Simulation summary

Task: estimate the transition-state theory on PBE0-D3(BJ) result for the gas-phase reaction Hf(NMe2)3(NEt2) → HfH(NMe2)3 + EtN=CHMe (remark: not checked against measurements; the saddle lies below the separated products).
Answer: decadic logarithm of k∞ in s⁻¹ at a temperature of 200 °C -5.6, decadic logarithm of k∞ in s⁻¹ at a temperature of 300 °C -2.3 and decadic logarithm of k∞ in s⁻¹ at a temperature of 400 °C 0.0

Q: What does scalar-relativistic r2SCAN give for an isolated pair of neutral Sr and Rh atoms (lowest electronic state found, spin-unrestricted)?
A: The ⟨S²⟩(R = 1.3 Å) is 0.75, the ⟨S²⟩(R = 1.4 Å) is 0.75, the ⟨S²⟩(R = 1.5 Å) is 0.75, the ⟨S²⟩(R = 1.6 Å) is 0.75, the ⟨S²⟩(R = 1.8 Å) is 0.75 and the ⟨S²⟩(R = 2 Å) is 0.75.

Task: estimate the rev-vdW-DF2 result for the surface reaction NH2(ads) + O(ads) → NH(ads) + OH(ads) on Al/Sc-terminated Al3Sc(111) (remark: not checked against measurements).
Answer: reaction energy for separately adsorbed reactants and products 0.53 eV

Task: estimate the optB88-vdW//rev-vdW-DF2 result for the reaction Ni(dmap)2(g) + SiHCl3(g) + H2(g) → NiSi(s) + CH3N(CH3)CH2C(CH3)O(g) + CH3CHCH2(g) + CH3NCH2(g) + 3 HCl(g) + H2O(g) (dmap: 1-dimethylamino-2-propoxide) (remark: this method missed its lab check, putting depositions too far uphill).
Answer: electronic contribution to the reaction energy 3.10 eV, free energy change of the reaction at 200 °C, 1 bar of each gas -0.72 eV, free energy change of the reaction at 300 °C, 1 bar of each gas -1.45 eV and free energy change of the reaction at 400 °C, 1 bar of each gas -2.17 eV

Q: What does PBEsol give for Ni_2 on fully CH3-terminated Si(111) (one CH3 on each top Si atom) (lowest form found, unreacted with the surface) (remark: the same calculation in r2SCAN+rVV10 missed its lab check; may include a change of the surface itself; an atom lies within the surface)?
A: The energy per atom above the bulk-metal reference is 1.20 eV and the E_b/n relative to isolated gas-phase atoms (positive = bound) is 4.26 eV.

Task: estimate the r2SCAN result for an O atom (bonded to 3 In and 1 Ga; 3.35 Å from the defect) at an O vacancy holding one H (charge -1; as H on metal; the missing O was bonded to 2 In and 1 Ga; nearest metals In at 2.0 Å, In at 2.0 Å, In at 3.4 Å, In at 3.4 Å and In at 3.5 Å) in amorphous ternary oxide containing indium and gallium in a mole ratio of 3 to 1 (remark: such values missed their lab check; a learned potential made the glass; metals trap two of the electrons, and in HSE06 such forms are almost never as stable as charge +1).
Answer: ¹⁷O quadrupolar coupling constant C_Q 1.82 MHz and asymmetry parameter η of the electric field gradient tensor 0.73

Task: estimate the HSE06 result for an O vacancy (charge +1; the missing O was bonded to 3 In; nearest metals In at 2.0 Å, In at 2.1 Å, In at 2.5 Å, Ga at 3.4 Å and In at 3.4 Å) in amorphous ternary oxide containing indium and gallium in a mole ratio of 1 to 1 (remark: not checked against measurements; a learned potential made the glass).
Answer: excess energy over the mean of the next higher and next lower charge states (positive means never the ground state) 1.13 eV

Task: estimate the PBEsol ΔSCF on r2SCAN+rVV10 geometries result for a surface W atom (bonded to 10 W, and to N and Sn of the adsorbate; 0.1 Å above the adsorbate-free surface's top heavy atom; one of 3 alike) beside reacted Sn(NMe2)4 (split into C4H12N2Sn (on W) and 2 × C2H6N (on W)) on W(110) (clean surface) (coverage 0.88 per nm²) (remark: its lab check passed, but had no case like this; other products may be lower).
Answer: W 4f7/2 core-level binding energy (CLBE, Fermi-level reference, aligned to one measured peak) 31.30 eV and W 4f7/2 relative binding energy (substrate line set to zero) -0.09 eV

Q: What does r2SCAN give for a Zn atom (bonded to 4 O; 3.50 Å from the defect) at an O vacancy (charge +2; the missing O was bonded to 1 Ga and 3 Zn; nearest metals Zn at 1.9 Å, Zn at 2.4 Å, Ga at 2.8 Å, Zn at 3.0 Å and Zn at 3.1 Å) in a-In–Ga–Zn–O with cation ratio In:Ga:Zn = 1:3:6 (remark: not checked against measurements; a learned potential made the glass; without the cell's charged background, about 0.2 eV higher per unit of positive charge; with the core hole its sign may differ)?
A: The initial-state Zn 1s core-level shift (CLS) from the mean Zn binding energy in the defect-free film is 0.19 eV and the initial-state chemical shift of the Zn 1s XPS binding energy from the same atom's defect-free value is 0.26 eV.

Task: estimate the binary-encounter-Bethe (BEB) theory on Hartree-Fock orbitals with an ωB97M-V threshold result for gaseous MgH(NMe2) (name: (dimethylamido)hydridomagnesium) (remark: not checked against measurements).
Answer: k_iz (Maxwellian, T_e = 2 eV) 7.2e-16 m³/s, k_iz (Maxwellian, T_e = 3 eV) 4.1e-15 m³/s, k_iz (Maxwellian, T_e = 5 eV) 2.1e-14 m³/s and k_iz (Maxwellian, T_e = 10 eV) 9.2e-14 m³/s

Task: estimate the r2SCAN+rVV10 result for the reaction H(g) + SiH2Cl* → SiH2* + HCl(g) (abstraction by a radical) at a surface C atom on otherwise hydrogen-covered (000-1) face of 4H-SiC (a neighbouring C bears H, 0.98 nm² cell).
Answer: ΔZPE (adsorbed reactants → transition state) 0.01 eV, zero-point vibrational energy (ZPVE) correction to the transition state energy with respect to the isolated reactants 0.03 eV, ZPE(adsorbed pre-reaction complex) − ZPE(separated reactants) 0.02 eV and ΔE_ZPE of reaction, separated products minus separated reactants 0.08 eV

Q: What does HSE06 on r2SCAN+rVV10 geometries give for wurtzite GaN with Mg on 12.5% of the cation sites and Zr on 12.5% of the cation sites (stress-free, one quasi-random Ga36Mg6Zr6N48 cell, uniform polarization reversal through the layered hexagonal structure) (remark: not checked against measurements)?
A: The energy barrier for polarization reversal is 278.0 meV per formula unit.

Q: What does r2SCAN+rVV10 give for a freestanding HfO2 membrane with (001) faces and 6 cation layers, derived from the monoclinic P21/c polymorph (with 4 H2O taken up on each face per 26 Å² cell) (remark: not checked against measurements)?
A: The mean effective coordination number CN_eff for cation plane 1 from the top surface and its counterpart from the bottom surface is 6.7, the mean effective coordination number CN_eff for cation plane 2 from the top surface and its counterpart from the bottom surface is 6.7 and the mean effective coordination number CN_eff for cation plane 3 from the top surface and its counterpart from the bottom surface is 6.8.

Q: What does optB88-vdW//rev-vdW-DF2 give for EtCpH adsorbed on Si-terminated CoSi2(111) (EtCpH: 1-ethylcyclopentadiene) (remark: the same calculation in rev-vdW-DF2 missed its lab check on binding energies)?
A: The harmonic Gibbs free energy of adsorption at 10 Pa and 200 °C is 0.42 eV, the harmonic Gibbs free energy of adsorption at 10 Pa and 300 °C is 0.73 eV and the harmonic Gibbs free energy of adsorption at 10 Pa and 400 °C is 1.04 eV.

Q: What does harmonic transition-state theory on r2SCAN+rVV10//rev-vdW-DF2 give for the reaction AlH(N(CH3)3)* → Al(N(CH3)3)* + H* on Pt(111) (remark: the same calculation in rev-vdW-DF2 missed its lab check on barriers; a pose with a barely broken bond is lower; the saddle is mainly another motion than the bond's breaking)?
A: The log10(k_1/s⁻¹), forward step, T = 200 °C is 12.6, the log10(k_1/s⁻¹), forward step, T = 300 °C is 12.6 and the log10(k_1/s⁻¹), forward step, T = 400 °C is 12.6.

Task: estimate the DD-PBE0 result for oxygen vacancy (V_O) in amorphous gallium zinc oxide with Ga:Zn = 1:5 (mean over samples, Fermi level at the conduction band minimum, against ½O2) (remark: a learned potential made the glass; not checked against measurements).
Answer: lowest defect formation energy over all sites, charge state +2 3.79 eV and lowest defect formation energy over all sites, charge state 0 2.78 eV

Q: What does PBEsol ΔSCF on r2SCAN+rVV10 geometries give for an O atom (in C6H20HfN3O3Zr; bonded to H and Zr; accepting an H bond from O) of the adsorbed product of the step Zr-O-H* + Hf(NMe2)4 → Zr-O-Hf(NMe2)3* + HNMe2 (earlier: ZrCl4 binds at O-H and loses Cl as HCl, then H2O replaces the grafted group's Cl with OH, releasing HCl (three times)) on α-cristobalite SiO2(101) with 4.9 single silanols per nm² (coverage 0.61 per nm²) (remark: not checked against measurements; the product may have lower forms)?
A: The O 1s binding energy shift relative to O bonded to 2 H in gas-phase H2O is -2.10 eV.

Task: estimate the r2SCAN+rVV10 result for one He atom in amorphous AlN (at one cell's bottleneck, in a ring of 5 Al and 5 N atoms, centred 1.12 Å from the nearest atom of the undisturbed glass, closest contact He to N 2.02 Å) (remark: not checked against measurements; a learned potential made the glass; bonds of the glass change).
Answer: overall permeation barrier along the optimal minimum-energy path (MEP) through the glass, referenced to the isolated gas species 2.64 eV, diffusion activation energy E_D (maximum along the most favourable pathway through the glass, measured from the most stable site) 2.25 eV and zero-point contribution to the permeation barrier 0.07 eV

Task: estimate the r2SCAN+rVV10 result for wurtzite AlN alloyed with Mg and Si at 8.33% and 8.33% of the cation sites, respectively ((0001) film at -1% biaxial strain, one quasi-random Al40Mg4Si4N48 cell) (remark: not checked against measurements).
Answer: unit-cell parameter a 3.078 angstrom and unit-cell dimension along the c axis 5.011 angstrom

Task: estimate the transition-state theory on HSE06-D3(BJ)//r2SCAN+rVV10 result for the reaction N-H* + CoCp(CO)2 → N-Co(CO)2* + CpH (CoCp(CO)2 = dicarbonyl(cyclopentadienyl)cobalt) on a-Si3N4 slab terminated by NH2 (4.3 nm⁻²) and NH (4.3 nm⁻²) (1.16 nm² cell, gas at 10 Pa) (remark: r2SCAN+rVV10 missed its lab check on sticking probabilities; its edge-sharing tetrahedra may be unusually reactive; one patch of a glass that a learned potential made; the slab has a lower form; with estimated vibrations).
Answer: log10 of the net rate per site in s⁻¹ at 150 °C, ignoring competing reactions -13.2, log10 of the net rate per site in s⁻¹ at 250 °C, ignoring competing reactions -11.1, log10 of the net rate per site in s⁻¹ at 350 °C, ignoring competing reactions -9.7 and log10 of the net rate per site in s⁻¹ at 450 °C, ignoring competing reactions -8.7

Task: estimate the rev-vdW-DF2 result for an adatom of Al on free-standing monolayer 1T-HfS2 (remark: such values missed their lab check).
Answer: (+2/+1) level relative to the valence band maximum 0.07 eV, (+2/+1) level's depth below the conduction band minimum 1.15 eV and ε(+2/+1) vs. vacuum -6.45 eV

Q: What does r2SCAN on HSE06 geometries give for As incorporated on the O sublattice (AsO) in monoclinic gallium oxide (charge 0, spin 1/2, on the O site with 3 Ga at a mean 1.91 Å, about Cs symmetry, nucleus: Ga with 6 O at 1.94 to 2.09 Å, 4.46 Å from the atom with the most spin, mean of 2 alike) (remark: this charge is never the stable one)?
A: The C_Q(⁶⁹Ga) is 10.9 MHz and the Voronoi atomic spin population ρ is 0.004 electrons.

Q: What does PBE0-D3(BJ)/SMD//B3LYP-D4 give for Si–Sn bond cleavage in SiF3-SnH3 (a cluster model of SiGeSn) by HF in aqueous solution (3 further explicit waters, etchant at 1 mol/L, associative path) (remark: this method missed its lab check; the change with temperature is unreliable)?
A: The log₁₀(k_TST/s⁻¹) per bond (80 °C, [etchant] = 1 M) is 2.9.

Q: What does r2SCAN give for F on O's site next to a vacancy of Ge in rutile GeO2 [P42/mnm] (charge -3) (remark: such values missed their lab check)?
A: The initial-state Ge 2p core-level shift ΔE_B with respect to the perfect crystal for the atom at 4.3 Å from the defect centre is -1.16 eV.